First-principles data

1. antipolar Pbca phase of HfO$_2$ with Sr and Ta substituted on 6.25% and 12.5% of the cation sites, respectively, stress-free, one quasi-random Hf26Ta4Sr2O64 cell: r²SCAN+rVV10 mean net Bader charge of Ta 3.03 e, mean net Bader charge of Hf 2.73 e, mean net Bader charge of Sr 1.58 e, mean net Bader charge of O -1.35 e